DFT results

Interstitial H next to interstitial O in cubic Y2O3 [Ia-3] (charge 0, spin 1/2, about C1 symmetry, nucleus: Y with 6 O at 2.25 to 2.30 Å, 4.18 Å from the atom with the most spin) was studied in PBEsol on HSE06 geometries (remark: this charge is never the stable one; the isotropic part lacks core polarization), where its A_iso(⁸⁹Y) equals -3.10 MHz and its Y-89 axial HFCC b (A∥ = a_iso + 2b) equals -2.03 MHz. An yttrium-for-aluminum substitution next to an yttrium-for-aluminum substitution (Y_Al–Y_Al) in α-aluminium oxide [R-3c] (charge +1, spin 1/2, about C1 symmetry, nucleus: Y with 9 O at 2.03 to 2.88 Å, part of the defect, 2.51 Å from the atom with the most spin) was studied in DD-PBE0 on HSE06 geometries (remark: the isotropic part lacks core polarization), where its A_iso(⁸⁹Y) equals 8.06 MHz and its Y-89 axial HFCC b (A∥ = a_iso + 2b) equals -0.89 MHz. Sc on Hf's site next to Y on Hf's site in HfZrO4 [Pc] (polar orthorhombic phase, Hf and Zr in alternate (001) planes, charge -1, spin 1/2, about C1 symmetry, nucleus: Y with 7 O at 2.16 to 2.43 Å, part of the defect, 2.43 Å from the atom with the most spin) was studied in DD-PBE0 on HSE06 geometries (remark: this charge is never the stable one; the isotropic part lacks core polarization), where its A_iso(⁸⁹Y) equals -3.25 MHz and its Y-89 axial HFCC b (A∥ = a_iso + 2b) equals -1.95 MHz.